Calculated properties

When Al3GaP2AsSb (Pmm2) is calculated with SCAN, the E_mix (ref. Ga4P2AsSb and Al4P2AsSb, both Pmm2) is 13.94 meV atom⁻¹.